An O atom (bonded to 3 In and 1 Zn; 2.97 Å from the defect) at an O vacancy holding one H (charge -1; as H on metal; the missing O was bonded to 1 In, 1 Ga and 1 Zn; nearest metals Ga at 1.4 Å, In at 1.8 Å, Zn at 2.2 Å, In at 3.2 Å and Zn at 3.3 Å) in amorphous 4:2:3 indium-gallium-zinc oxide was studied in r2SCAN meta-GGA (remark: such values missed their lab check; a learned potential made the glass; it may ionize in a larger cell; metals trap two of the electrons, and in HSE06 such forms are almost never as stable as charge +1), where its quadrupole coupling C_Q of ¹⁷O equals 1.51 MHz and its field-gradient asymmetry η equals 0.12. Within r2SCAN+rVV10, adsorption system of H<sub>2</sub>Se on hydroxylated HfO<sub>2</sub>(-111) (monoclinic phase), 2.3 terminal and 2.3 bridging OH nm^-2 (undissociated, 0.76 molecules/nm²) (remark: at best metastable, as a reacted form is lower in r2SCAN+rVV10) is found to have a net Bader charge on the adsorbate of 0.07 e and a vacuum level shift on adsorption of -0.19 eV. The reaction Ru(EtCp)(dmpd) → C14H19Ru* + H* (by C-H scission; Ru(EtCp)(dmpd) = (2,4-dimethylpentadienyl)(ethylcyclopentadienyl)ruthenium) at a full inhibitor layer of acetic acid (bound by AcOH → C2H3O2* + ½ H2; 7.6 per nm²), less one molecule per cell, on Ru (0001), bare (simulation cell cross-section 1.57 nm²) was studied in r2SCAN+rVV10 (remark: not checked against measurements), where its transition-state energy (relative to the separated reactants) equals 1.12 eV, its activation barrier (from the adsorbed state) equals 1.70 eV and its shift of the transition-state energy by the inhibitor (inhibited less uninhibited surface, each at its best site) equals 2.77 eV. Within optB88-vdW//rev-vdW-DF2, Mo(CO)6 on the Si-terminated tetragonal MoSi2(112) surface at an initial Mo coverage of 19.4 atoms/nm² (1.65 nm² cell) (remark: the same calculation in rev-vdW-DF2 missed its lab check on clean surfaces; an adsorbed state may be short-lived) is found to have an adsorption energy (negative if bound) of -4.94 eV.